crystal & symmetry & system & theory & remark & result & experiment \\
\hline
Cd3 Nb1 & Pm$\bar{3}$m & - & DFT (PBEsol) & - & elastic constant C44 72.60 GPa; Poisson's ratio (Hill average) 0.287; longitudinal speed of sound in a polycrystal 4.463 km/s; transverse speed of sound in a polycrystal 2.438 km/s; elastic Debye temperature 303.5 K & - \\
Cd2 O8 S1 Se1 & Amm2 & -1.6% equibiaxial strain in (001) & DFT (PBE) & - & volume 14.3 Å³ per atom & - \\
fcc iron & - & - & MEAM (force field) & not the ground state & shear modulus (Hill average) 42.90 GPa; Young's modulus (Hill average) 118.8 GPa; elastic constant C11 193.4 GPa; elastic constant C12 162.0 GPa; elastic constant C44 81.80 GPa & Young's modulus 120 GPa (austenite (fcc), 1185 K, dynamic technique), C11 154 GPa (γ (fcc), single crystal, 1428 K, adiabatic, approximate), C12 122 GPa (γ (fcc), single crystal, 1428 K, adiabatic, approximate), C44 77 GPa (fcc, 1428 K); Fe (Im-3m): shear modulus 80.26 GPa (298 K, 99.9% Fe) \\
As1 Sc1 Se2 Te2 & P$\bar{6}$m2 & - & LDA (VWN) & doubtful & density of states within about 0.2 eV of the Fermi level 0.698 states/eV per atom & - \\
Cr1 Cs3 F12 Mn2 & Amm2 & - & DFT (PBEsol) & - & density 4.255 g/cm³; mean distance to the nearest neighbour 2.091 Å; lattice constant a 3.927 Å; lattice constant b 16.61 Å; lattice constant c 9.440 Å; mean distance from the Mn site to its 6 nearest neighbours 1.920 Å & - \\
TiW & R-3m & - & DFT (PBE) & - & density of states within about 0.2 eV of the Fermi level 1.497 states/eV per atom; mean Fermi velocity 3.744 10⁵ m/s & - \\
Al3 N2 P1 & Amm2 & - & PBE+D4 & doubtful: it relaxed to a cell whose proportions differ from the given one's by over 8% & volume 16.9 Å³ per atom & - \\
Mo2 S1 Se2 Te1 & P3m1 & - & MACE-MPA-0+D3(BJ) (machine-learned potential) & - & volume 20.5 Å³ per atom & - \\
Ag2MgGeS4 & Aem2 & - & DFT (PBEsol) & - & electron effective mass 0.16 electron masses & - \\
O2 Sn1 Zn1 & P4mm & - & vdW-DF-cx & - & calculated band gap 1.37 eV & - \\
Se1 Te1 W1 & - & 2D slab, biaxial strain ε$_{∥}$ = -1% & DFT (PBE) & - & hole mass (harmonic mean over directions) 0.553 m_e; energy relative to the unstrained cell 2.635 meV/atom; mean in-plane stress, positive in tension -1.264 N/m & - \\
Al1 Ga2 Sb3 & Imm2 & - & HSE06@PBE & - & calculated band gap 0.80 eV & - \\